Fe4Pd4Ni5, (100) surface slab, thickness: approx. 9 Å, indexing: ordered cell, substitution: Mn for outermost Fe / DFT (PBEsol) / net magnetic moment 1.36 μB/atom